Computed values

r2SCAN+rVV10 predicts that one triplet O2 molecule in amorphous phase of Al3O3N (energetically preferred site in one glass model, centered 1.72 Å from the nearest atom of the unperturbed network, closest approach O–Al at 1.98 Å, guest at rest) (remark: a learned potential made the glass; bonds of the glass change; the search can miss sites where the gas takes an electron or reacts; the gas is partly an ion, which semilocal DFT favours; some of the gas's spin passes to the glass) has a harmonic vibrational frequency of the guest's highest mode with the glass atoms frozen of 1190 cm-1, a harmonic vibrational frequency of the guest's 2nd highest mode with the glass atoms frozen of 450 cm-1, a 3rd highest harmonic frequency of the guest (host atoms fixed) of 350 cm-1, a harmonic wavenumber ν̃ of the 4th highest guest mode in a rigid glass matrix of 290 cm-1, a harmonic wavenumber ν̃ of the 5th highest guest mode in a rigid glass matrix of 210 cm-1 and a harmonic wavenumber ν̃ of the 6th highest guest mode in a rigid glass matrix of 180 cm-1.

r2SCAN+rVV10 predicts that one triplet O2 molecule in amorphous phase of MgSiO3 (at one cell's bottleneck, in a ring of 2 Mg, 4 Si and 6 O atoms, centred 2 Å from the nearest atom of the undisturbed glass, closest contact O to O 2.31 Å, at the transition state) (remark: a learned potential made the glass; bonds of the glass change; the search can miss sites where the gas takes an electron or reacts; a lower path may be missing) has a harmonic vibrational frequency of the guest's highest mode with the glass atoms frozen of 1540 cm-1, a harmonic vibrational frequency of the guest's 2nd highest mode with the glass atoms frozen of 320 cm-1, a 3rd highest harmonic frequency of the guest (host atoms fixed) of 300 cm-1, a harmonic wavenumber ν̃ of the 4th highest guest mode in a rigid glass matrix of 260 cm-1 and a harmonic wavenumber ν̃ of the 5th highest guest mode in a rigid glass matrix of 210 cm-1.

r2SCAN+rVV10 predicts that one Ar atom in Si-rich a-SiN:H with 13 at.% H (Si52N56H16 model) (at one cell's bottleneck, in a ring of 8 Si and 5 N atoms, centred 1.39 Å from the nearest atom of the undisturbed glass, closest contact Ar to H 2.13 Å, at the transition state) (remark: the glass is a bond-switching model) has a harmonic vibrational frequency of the guest's highest mode with the glass atoms frozen of 310 cm-1 and a harmonic vibrational frequency of the guest's 2nd highest mode with the glass atoms frozen of 170 cm-1.

r2SCAN+rVV10 gives one Kr atom in amorphous phase of InGaZnO4 (energetically preferred site in one glass model, centered 2.12 Å from the nearest atom of the unperturbed network, closest approach Kr–Zn at 2.74 Å, guest at rest) (remark: a learned potential made the glass; bonds of the glass change) a harmonic vibrational frequency of the guest's highest mode with the glass atoms frozen of 170 cm-1, a harmonic vibrational frequency of the guest's 2nd highest mode with the glass atoms frozen of 120 cm-1 and a 3rd highest harmonic frequency of the guest (host atoms fixed) of 70 cm-1.

r2SCAN+rVV10 gives one triplet O2 molecule in amorphous phase of GeS2 (energetically preferred site in one glass model, centered 3.74 Å from the nearest atom of the unperturbed network, closest approach O–S at 3.37 Å, guest at rest) (remark: a learned potential made the glass; the search can miss sites where the gas takes an electron or reacts) a harmonic vibrational frequency of the guest's highest mode with the glass atoms frozen of 1620 cm-1, a harmonic vibrational frequency of the guest's 2nd highest mode with the glass atoms frozen of 50 cm-1, a 3rd highest harmonic frequency of the guest (host atoms fixed) of 50 cm-1, a harmonic wavenumber ν̃ of the 4th highest guest mode in a rigid glass matrix of 40 cm-1 and a harmonic wavenumber ν̃ of the 5th highest guest mode in a rigid glass matrix of 30 cm-1.

r2SCAN+rVV10 predicts that one Ne atom in amorphous phase of Zr2Al2O7 (at one cell's bottleneck, in a ring of 4 Al, 1 Zr and 5 O atoms, centred 1.46 Å from the nearest atom of the undisturbed glass, closest contact Ne to O 2.18 Å, at the transition state) (remark: a learned potential made the glass; bonds of the glass change) has a harmonic vibrational frequency of the guest's highest mode with the glass atoms frozen of 420 cm-1 and a harmonic vibrational frequency of the guest's 2nd highest mode with the glass atoms frozen of 290 cm-1.

r2SCAN+rVV10 predicts that one He atom in borosilicate glass with four B to 15 Si (modelled as Si30B8O72) (at one cell's lowest site, centred 2.92 Å from the nearest atom of the undisturbed glass, closest contact He to O 2.93 Å, at rest) (remark: the glass is a bond-switching model) has a harmonic vibrational frequency of the guest's highest mode with the glass atoms frozen of 160 cm-1 and a harmonic vibrational frequency of the guest's 2nd highest mode with the glass atoms frozen of 100 cm-1.

r2SCAN+rVV10 gives one Kr atom in amorphous phase of ZrSiO4 (at one cell's bottleneck, in a ring of 3 Zr, 2 Si and 5 O atoms, centred 2.14 Å from the nearest atom of the undisturbed glass, closest contact Kr to O 2.56 Å, at the transition state) (remark: a learned potential made the glass; bonds of the glass change) a harmonic vibrational frequency of the guest's highest mode with the glass atoms frozen of 210 cm-1 and a harmonic vibrational frequency of the guest's 2nd highest mode with the glass atoms frozen of 150 cm-1.

r2SCAN+rVV10 predicts that one He atom in amorphous phase of As2Se3 (saddle point at a single cell's diffusion bottleneck, whose center is 1.68 Å from the closest atom of the guest-free glass, closest contact d(He–As) = 2.70 Å) (remark: a learned potential made the glass; a lower path may be missing) has a harmonic vibrational frequency of the guest's highest mode with the glass atoms frozen of 420 cm-1 and a harmonic vibrational frequency of the guest's 2nd highest mode with the glass atoms frozen of 210 cm-1.

r2SCAN+rVV10 predicts that one H2O molecule in amorphous Hf2Si2O5N2 (at one cell's bottleneck, centred 1.18 Å from the nearest atom of the undisturbed glass, closest contact H to O 1.79 Å, at the transition state) (remark: a learned potential made the glass; bonds of the glass change; for the intact gas, which may also react with the glass; the gas reacts beyond the saddle) has a harmonic wavenumber ν̃ of the 7th highest guest mode in a rigid glass matrix of 490 cm-1 and a harmonic wavenumber ν̃ of the 8th highest guest mode in a rigid glass matrix of 410 cm-1.

r2SCAN+rVV10 gives one Ar atom in amorphous GeO2 (at one cell's lowest site, centred 2.97 Å from the nearest atom of the undisturbed glass, closest contact Ar to O 3.08 Å, at rest) (remark: a learned potential made the glass) a harmonic vibrational frequency of the guest's highest mode with the glass atoms frozen of 100 cm-1, a harmonic vibrational frequency of the guest's 2nd highest mode with the glass atoms frozen of 60 cm-1 and a 3rd highest harmonic frequency of the guest (host atoms fixed) of 30 cm-1.

r2SCAN+rVV10 predicts that one Kr atom in amorphous phase of Ga2O3 (energetically preferred site in one glass model, centered 1.38 Å from the nearest atom of the unperturbed network, closest approach Kr–O at 2.78 Å, guest at rest) (remark: a learned potential made the glass; bonds of the glass change) has a harmonic vibrational frequency of the guest's highest mode with the glass atoms frozen of 160 cm-1, a harmonic vibrational frequency of the guest's 2nd highest mode with the glass atoms frozen of 90 cm-1 and a 3rd highest harmonic frequency of the guest (host atoms fixed) of 70 cm-1.

r2SCAN+rVV10 predicts that one N2 molecule in amorphous phase of La2Si2O7 (energetically preferred site in one glass model, centered 2.59 Å from the nearest atom of the unperturbed network, closest approach N–O at 2.62 Å, guest at rest) (remark: a learned potential made the glass; a lower site may be missing) has a harmonic vibrational frequency of the guest's highest mode with the glass atoms frozen of 2470 cm-1, a harmonic vibrational frequency of the guest's 2nd highest mode with the glass atoms frozen of 220 cm-1, a 3rd highest harmonic frequency of the guest (host atoms fixed) of 200 cm-1, a harmonic wavenumber ν̃ of the 4th highest guest mode in a rigid glass matrix of 180 cm-1, a harmonic wavenumber ν̃ of the 5th highest guest mode in a rigid glass matrix of 160 cm-1 and a harmonic wavenumber ν̃ of the 6th highest guest mode in a rigid glass matrix of 100 cm-1.

r2SCAN+rVV10 gives one H2 molecule in amorphous phase of LaAlO3 (energetically preferred site in one glass model, centered 2.44 Å from the nearest atom of the unperturbed network, closest approach H–O at 2.28 Å, guest at rest) (remark: a learned potential made the glass; a structure isn't fully relaxed) a harmonic vibrational frequency of the guest's highest mode with the glass atoms frozen of 4240 cm-1, a harmonic vibrational frequency of the guest's 2nd highest mode with the glass atoms frozen of 620 cm-1, a 3rd highest harmonic frequency of the guest (host atoms fixed) of 500 cm-1, a harmonic wavenumber ν̃ of the 4th highest guest mode in a rigid glass matrix of 360 cm-1, a harmonic wavenumber ν̃ of the 5th highest guest mode in a rigid glass matrix of 290 cm-1 and a harmonic wavenumber ν̃ of the 6th highest guest mode in a rigid glass matrix of 200 cm-1.